{"formula": "Eu₃Sc₄O₉", "sg": "#146", "case": "(022̄7) facet", "xc": "DFT-r2SCAN", "remark": "may be polar", "γ_surf [J m⁻²]": 1.10}
{"formula": "PtGaSi", "sg": "#216", "case": "(331) facet", "xc": "DFT-r2SCAN", "γ_surf [J m⁻²]": 1.16}